Cu3CS [Amm2]
functional: PET-OMat-S (machine-learned potential)
lowest zone-center optical phonon frequency (negative if imaginary): 60.82 1/cm

orthorhombic SiS2 [Ibam]
functional: PBE+D3(BJ)
lowest zone-center optical phonon frequency (negative if imaginary): 84.93 1/cm
⟨ε_∞⟩: 4.271

Ga2ScYO6 [R3, No. 146]
functional: MACE-MPA-0 (machine-learned potential)
lowest zone-center optical phonon frequency (negative if imaginary): 137.1 1/cm

Al2CoPt [P4/mmm, No. 123]
functional: PBE
lowest zone-center optical phonon frequency (negative if imaginary): 118.3 1/cm

ordered Ge0.75Si0.25 [R3m, No. 160], under biaxial strain of -2% in the (10-10) plane
functional: PBE
lowest zone-center optical phonon frequency (negative if imaginary): 62.11 1/cm

Cu4AlVO6 [F222]
functional: SevenNet-l3i5 (machine-learned potential)
lowest zone-center optical phonon frequency (negative if imaginary): -94.09 1/cm

Hf2TiKO6 [Amm2, No. 38]
functional: MACE-MPA-0+D3(BJ) (machine-learned potential)
lowest zone-center optical phonon frequency (negative if imaginary): -72.27 1/cm

VScSi2 [Pmma, No. 51]
functional: MACE-MPA-0 (machine-learned potential)
lowest zone-center optical phonon frequency (negative if imaginary): 71.32 1/cm